Computed values

* β-Si3N4(0001) with 6.0 NH2 and 6.0 NH per nm², loss peak (mostly the antisymmetric N-H stretch of weakly hydrogen-bonded NH2 bonded to Si) in the infrared difference spectrum (after less before, reacting groups only, field normal to the surface, 20 cm-1 line width) of the step N-H* + Hf(NEtMe)4 → N-Hf(NEtMe)3* + HNEtMe, 1.5 nm² cell: r2SCAN+rVV10 (remark: not checked against measurements; the product may have lower forms) infrared intensity lost (per cell, as that of one line of the same height) 18 km/mol
* otherwise H-passivated (110) surface of Si, loss peak (mostly the Si-H stretch of SiH bonded to three Si) in the infrared difference spectrum (after less before, reacting groups only, field normal to the surface, 20 cm-1 line width) of the step SiH2Cl2(g) → SiH2Cl* + Cl* (at two bonded surface atoms (bare Si and bare Si)), cell covering 1.3 square nanometres: r2SCAN+rVV10 (remark: not checked against measurements; this method's intensities are noisy on Si and Ge, and weak ones by twofold or more; the product may have lower forms) infrared intensity lost (per cell, as that of one line of the same height) 13 km/mol
* a-SiO2 surface at a coverage of 4.1 OH/nm², loss peak (mostly the O-H stretch of hydrogen-bonded OH bonded to Si) in the infrared difference spectrum (after less before, reacting groups only, field normal to the surface, 20 cm-1 line width) of the step O-H* + O-HfCl3* → (O)2HfCl2* + HCl (earlier: HfCl4 binds at O-H and loses Cl as HCl), cell covering 1.5 square nanometres: r2SCAN+rVV10 (remark: not checked against measurements; one small patch, and a learned potential made the glass; the product may have lower forms) infrared intensity lost (per cell, as that of one line of the same height) 18 km/mol
* hydroxylated MgO(111), with 13.1 bridging OH per nm², loss peak (mostly the O-H stretch of OH bonded to three Mg) in the infrared difference spectrum (after less before, reacting groups only, field normal to the surface, 20 cm-1 line width) of the step O-H* + SiMe3(NMe2) → O-SiMe3* + HNMe2, cell covering 0.9 square nanometres: r2SCAN+rVV10 (remark: not checked against measurements; the product may have lower forms) infrared intensity lost (per cell, as that of one line of the same height) 8.7 km/mol